Simulation summary

| crystal | symmetry | case | functional | remark | result |
|---|---|---|---|---|---|
| HfMoGe | P31m | - | r²SCAN | - | density of states within about 0.4 eV of the Fermi level 0.827 states/eV per atom |
| Cu2HgSiSeTe3 | Cm | In substituting for Hg, 1 in 4 | PBEsol | - | density of states within about 0.4 eV of the Fermi level 0.122 states/eV per atom |
| InSnSe$_3$ | P$\bar{1}$ | $\mathrm{Se_{In}}^{×}$ center, cell size N$_{atoms}$ = 30 | HSE06 | - | density of states within about 0.4 eV of the Fermi level 0.170 states/eV per atom |
| Pd$_{13}$In$_3$ | Amm2 | $\mathrm{V_{Pd}}^{×}$ center (site 2 of 7), cell size N$_{atoms}$ = 32 | r²SCAN+D3(BJ)-ATM | - | density of states within about 0.4 eV of the Fermi level 0.764 states/eV per atom |
| V2WSi6 | C222 | neutral W vacancy, 36-atom cell | r²SCAN+rVV10 | - | density of states within about 0.4 eV of the Fermi level 0.386 states/eV per atom |
| TiPt$_4$Ni$_3$Si$_8$ | Pm | $\mathrm{Ni_{Pt}}^{×}$ center (site 2 of 4), cell size N$_{atoms}$ = 32 | PBEsol | - | density of states within about 0.4 eV of the Fermi level 0.422 states/eV per atom |
| La$_2$NiN$_2$ | I4/mmm | - | r²SCAN | doubtful: the average over energy may be far from the value at the Fermi level itself, and can even change the other way | density of states within about 0.4 eV of the Fermi level 0.384 states/eV per atom |
| Mg$_4$IrNiIn$_2$ | P$\bar{6}$m2 | $\mathrm{Al_{Mg}}$ center (next to 3 In, 3 Ir, 4 Mg and 1 Ni), Al doping level: 6.25% | LDA | - | density of states within about 0.4 eV of the Fermi level 0.449 states/eV per atom |
| Cu$_3$AsS$_4$ | P$\bar{4}$3m | $\mathrm{As_{S}}^{×}$ center, cell size N$_{atoms}$ = 32 | r²SCAN | - | density of states within about 0.4 eV of the Fermi level 0.383 states/eV per atom |
| Ca$_2$Rh$_4$NiB$_4$ | Fmmm | $\mathrm{Zr_{Ca}}$ center, 1 out of 8 | r²SCAN | - | density of states within about 0.4 eV of the Fermi level 0.231 states/eV per atom |
| Ti$_2$W$_2$AlC$_3$ | P$\bar{6}$m2 | $\mathrm{N_{C}}$ center (next to 6 Ti), N doping level: 5.56% | HSEsol | - | density of states within about 0.4 eV of the Fermi level 0.408 states/eV per atom |
| Ta$_3$WMo$_4$ | P4/mmm | - | r²SCAN-L | - | density of states within about 0.4 eV of the Fermi level 0.593 states/eV per atom |
| Ta$_5$W | Cmmm | $\mathrm{V_{W}}^{×}$ center, cell size N$_{atoms}$ = 24 | HSE06 | - | density of states within about 0.4 eV of the Fermi level 0.915 states/eV per atom |
| TaCoNiSi$_3$ | R3m | $\mathrm{Mn_{Co}}$ center, 1 out of 4 | r²SCAN | - | density of states within about 0.4 eV of the Fermi level 0.259 states/eV per atom |
| Y4Ir7Ge6 | Im-3m | neutral Ir interstitial, 34-atom cell | HSE06 | - | density of states within about 0.4 eV of the Fermi level 0.282 states/eV per atom |
| RuIrO$_4$ | I4$_1$md | - | PBEsol | - | density of states within about 0.4 eV of the Fermi level 0.485 states/eV per atom; shear modulus (Hill average) 103.6 GPa; Young's modulus (Hill average) 277.9 GPa; highest zone-centre vibration of the computed cell 740.6 cm⁻¹; energy of mixing from RuO2 and IrO2 in the P42/mnm structure -13.07 meV/atom; Poisson's ratio (Hill average) 0.342 |